crystal & system & functional & remark & binding energy (positive if bound) relative to 4 separate atoms of interstitial H 6.8 Å into the Si (Fermi level at the VBM of Si0.75Ge0.25) [eV] & binding energy (positive if bound) relative to 4 separate atoms of interstitial H 6.8 Å into the Si (Fermi level at mid-gap of Si0.75Ge0.25) [eV] \\
\hline
Si vacancy with added 4 H near the interface of pseudomorphic Si0.75Ge0.25 on Si(001) & 3.4 Å from interface 1 on the Si side & HSE06 & one site in one model; a nearby site is lower; a lower state of another sort isn't counted; not checked against measurements & 7.66 & 9.48 \\